Computed values

AgAlGeS4 in #82, uniaxial strain ε = +2% along [001] | TASK | optical transition energy (median): 7.416 eV
Ti6GaN in R-3 | DFT-r2SCAN | cell parameter a: 7.791 Å | unit-cell edge length c: 6.955 Å | crystal density: 5.054 g/cc | avg. NN distance r_NN: 2.156 Å
B2 VRu in Pm-3m, started as P4/mmm | DFT (LDA) | K_0: 287 GPa
AgCu2Al4 in R-3m, on the lattice of AgCu2Sn4 | DFT-r2SCAN | avg. NN distance r_NN: 2.625 Å | average distance from the Al site to its first coordination shell: 2.709 Å
FeTlAl in #107 | PET-OMat-S (machine-learned potential) | single-crystal elastic constant C44: 17.71 GPa | ν_H: 0.347 | aggregate compressional wave velocity V_P: 3.182 km s⁻¹ | v_t (polycrystal): 1.538 km s⁻¹ | Debye temperature Θ_D from the average sound velocity: 200.2 K
AlB4N5 in #119, (100) in-plane biaxial strain of -0.5% | LAK | volume per atom: 6.7 A^3/atom
C4N5Te3 in #2, at a pressure of 4.5 GPa | MS-PBEl | density of states within about 0.4 eV of the Fermi energy: 0.179 states/eV per atom
Mo3GeSi5 in #107, (110) in-plane biaxial strain of +2% | DFT-r2SCAN | ε_zz (z normal to the (110) plane): -0.652 %
HfS5 in #63 | mTASK | RI at 589 nm: 2.809 | RI at 193 nm: 2.719 | 193 nm extinction coefficient: 1.183
Au2Cu3NiBi2 in Amm2 | DFT (LDA) | density of states within about 0.2 eV of the Fermi energy: 0.419 states/eV per atom
Hf3InO in #63 | DFT-PBEsol | volume per atom: 17.3 A^3/atom
FeCoZn in #194 | PET-OMat-S (machine-learned potential) | volume per atom: 12.1 A^3/atom
Zn4HgSeTe4 in P1 | vdW-DF-cx | direction-averaged hole mass m_h (harmonic mean): 0.163 m0
RaAg2SiSe4 in #23 | DFT-HSE06 | formation energy from the elements: -0.91 eV/atom
ZrNbInC in #164 | DFT-r2SCAN | volume per atom: 17.1 A^3/atom
CuCoAl in #189 | rMS-RPBEl (remark: doubtful: it includes the strain energy of another functional's geometry) | formation energy from the elements: -0.15 eV/atom
MnN2Se2 in P-3m1, -1.5% biaxial strain in the (0001) plane | r²SCAN+rVV10 | density of states within about 0.2 eV of the Fermi energy: 0.160 states/eV per atom | spin polarisation near the Fermi level: 87.30 % | largest atomic spin magnetic moment: 3.299 μ_B | strain energy E_s: 2.672 meV per atom | mean in-plane stress (negative in compression): -1.039 GPa
Sn2Cd2SeTe3 in Cmmm | DFT-PBEsol | density of states within about 0.2 eV of the Fermi energy: 0.240 states/eV per atom
InAl5P2As4 in #8 | PET-MAD-S 1.6 (machine-learned potential) | Debye temperature Θ_D from the average sound velocity: 378.8 K
AgNaVF6 in #216 | PET-OMat-S (machine-learned potential) | volume per atom: 17.4 A^3/atom
CsPbBr3 in #167 | DFT-HSE06 | theoretical E_g: 2.63 eV
Hf2Se in P63/mmc | HSEsol | density of states within about 0.2 eV of the Fermi energy: 0.315 states/eV per atom
TaAlN in #129 | DFT-PBEsol | single-crystal elastic constant C33: 130.2 GPa | single-crystal elastic constant C44: 24.46 GPa | ν_H: 0.310
C24H56BiI9N4 in #2, +3% axial strain along [010] at fixed cross-section | DFT-HSE06 (remark: doubtful: the cell may not be fully relaxed) | σ (uniaxial, tension positive): 0.088 GPa
In4AlP3SbAs in Cc, P1 order with 100% unlike pairs | DFT-r2SCAN | direction-averaged hole mass m_h (harmonic mean): 0.153 m0 | energy relative to the Cm ordering: 0.420 meV per atom
RhCo6 in #12, (001) in-plane biaxial strain of +1.5% | DFT-r2SCAN | magnetization M: 1.76 Bohr magnetons per atom
CuCdF5 in #12 | DFT-r2SCAN (remark: doubtful: it includes the strain energy of another functional's geometry) | formation energy from the elements: -1.95 eV/atom
Ti2FeIr2PdTl2 in P-4m2 | TM | volume per atom: 15.6 A^3/atom
Au4Ag2Sn3 in #12 | DFT-PBEsol | crystal density: 12.76 g/cc | avg. NN distance r_NN: 2.781 Å | cell parameter a: 9.141 Å | lattice parameter b: 3.433 Å | unit-cell edge length c: 11.53 Å | angle β between the conventional lattice vectors a and c: 101.9 °
Co2PtPd in #123, uniaxial strain ε = +1% along [001] | DFT-PBEsol | magnetization M: 1.11 Bohr magnetons per atom
SnMoS2Se2 in #12 | r²SCAN+rVV10 | formation energy from the elements: -0.47 eV/atom
SiO2 in #40 | mBJ | effective mass of electrons: 0.66 m0; vs observed: SiO2 (amorphous): electron mass 0.5 m_e (film, tunnelling effective mass, thermally grown thin oxide, Fowler-Nordheim tunnelling)